Calculated properties

orthorhombic MnZn5 (No. 65) by r²SCAN -> 3d orbital population per Mn atom (occupied states) 5.9, DOS-weighted average of E − EF over occupied Mn 3d states -2.83 eV, 3d orbital population per Zn atom (occupied states) 10, DOS-weighted average of E − EF over occupied Zn 3d states -7.81 eV
trigonal Co2Ni7 (No. 162) by r²SCAN -> 3d orbital population per Co atom (occupied states) 7.7, DOS-weighted average of E − EF over occupied Co 3d states -2.94 eV, 3d orbital population per Ni atom (occupied states) 8.8, DOS-weighted average of E − EF over occupied Ni 3d states -2.42 eV
tetragonal Ti2FeCoPt2Al2 (No. 115) by r²SCAN -> 3d orbital population per Ti atom (occupied states) 2.9, DOS-weighted average of E − EF over occupied Ti 3d states -2.72 eV, 3d orbital population per Fe atom (occupied states) 6.9, DOS-weighted average of E − EF over occupied Fe 3d states -1.85 eV, 3d orbital population per Co atom (occupied states) 7.8, DOS-weighted average of E − EF over occupied Co 3d states -2.58 eV
perovskite-type YRh3B (Pm-3m) by r²SCAN -> 4d orbital population per Y atom (occupied states) 1.9, DOS-weighted average of E − EF over occupied Y 4d states -2.61 eV, 4d orbital population per Rh atom (occupied states) 8.3, DOS-weighted average of E − EF over occupied Rh 4d states -2.55 eV, 2p orbital population per B atom (occupied states) 2.4, DOS-weighted average of E − EF over occupied B 2p states -4.32 eV
tetragonal NbV4Fe5 (No. 123) by r²SCAN -> 4d orbital population per Nb atom (occupied states) 4.4, DOS-weighted average of E − EF over occupied Nb 4d states -2.37 eV, 3d orbital population per V atom (occupied states) 3.9, DOS-weighted average of E − EF over occupied V 3d states -2.39 eV, 3d orbital population per Fe atom (occupied states) 6.7, DOS-weighted average of E − EF over occupied Fe 3d states -2.88 eV
orthorhombic Sc3BiSb2 (No. 71) by r2SCAN+rVV10 -> 3d orbital population per Sc atom (occupied states) 1.8, DOS-weighted average of E − EF over occupied Sc 3d states -2.18 eV, 6s orbital population per Bi atom (occupied states) 1.7, DOS-weighted average of E − EF over occupied Bi 6s states -11.06 eV, 6p orbital population per Bi atom (occupied states) 4.0, DOS-weighted average of E − EF over occupied Bi 6p states -2.44 eV
rhombohedral Ba2La2NiTe2O12 (No. 148) by r2SCAN+U -> 2p orbital population per O atom (occupied states) 5.0, occupied O 2p band center relative to the valence band maximum -1.86 eV
NaYbSiO4 (Pnma) by r²SCAN -> 2p orbital population per O atom (occupied states) 5.1, occupied O 2p band center relative to the valence band maximum -2.51 eV
Sr2Pd4AuSb3 (P-4m2) by r²SCAN -> 5p orbital population per Sb atom (occupied states) 3.8, DOS-weighted average of E − EF over occupied Sb 5p states -3.22 eV
GaTi2V2Se8 (Imm2) by r²SCAN -> 4s orbital population per Ga atom (occupied states) 1.1, occupied Ga 4s band center relative to the valence band maximum -7.71 eV, 4p orbital population per Ga atom (occupied states) 1.7, 3d orbital population per Ti atom (occupied states) 2.7, occupied Ti 3d band center relative to the valence band maximum -2.65 eV, 3d orbital population per V atom (occupied states) 3.7
orthorhombic ScB2C2 (No. 55) by r²SCAN -> 3d orbital population per Sc atom (occupied states) 1.7, DOS-weighted average of E − EF over occupied Sc 3d states -3.55 eV, 2p orbital population per B atom (occupied states) 2.4, DOS-weighted average of E − EF over occupied B 2p states -5.72 eV, 2p orbital population per C atom (occupied states) 3.3, DOS-weighted average of E − EF over occupied C 2p states -5.27 eV
orthorhombic TaNiP2 (No. 62) by r²SCAN -> 5d orbital population per Ta atom (occupied states) 4.2, DOS-weighted average of E − EF over occupied Ta 5d states -3.73 eV, 3d orbital population per Ni atom (occupied states) 8.8, DOS-weighted average of E − EF over occupied Ni 3d states -2.83 eV, 3p orbital population per P atom (occupied states) 3.6, DOS-weighted average of E − EF over occupied P 3p states -4.82 eV
monoclinic Na3Sn2TaSe6 (No. 12) by r2SCAN+rVV10 -> 5s orbital population per Sn atom (occupied states) 1.8, occupied Sn 5s band center relative to the valence band maximum -6.23 eV, 5p orbital population per Sn atom (occupied states) 1.8, 5d orbital population per Ta atom (occupied states) 3.6, 4p orbital population per Se atom (occupied states) 4.7, occupied Se 4p band center relative to the valence band maximum -3.45 eV
CsPuBr6 (R-3m) by r2SCAN+U -> 5p orbital population per Cs atom (occupied states) 6.0, occupied Cs 5p band center relative to the valence band maximum -6.88 eV, 6d orbital population per Pu atom (occupied states) 2.5, 5f orbital population per Pu atom (occupied states) 4.9, occupied Pu 5f band center relative to the valence band maximum -2.04 eV, 4p orbital population per Br atom (occupied states) 5.2
monoclinic FeTaO4 (No. 13) by r2SCAN+U -> 3d orbital population per Fe atom (occupied states) 5.6, occupied Fe 3d band center relative to the valence band maximum -5.76 eV, 5d orbital population per Ta atom (occupied states) 2.3, occupied Ta 5d band center relative to the valence band maximum -3.83 eV, 2p orbital population per O atom (occupied states) 5.0, occupied O 2p band center relative to the valence band maximum -2.63 eV
triclinic NaVBr4 (No. 2) by r2SCAN+U+rVV10 -> 3d orbital population per V atom (occupied states) 3.4, occupied V 3d band center relative to the valence band maximum -1.86 eV, 4p orbital population per Br atom (occupied states) 5.5, occupied Br 4p band center relative to the valence band maximum -2.13 eV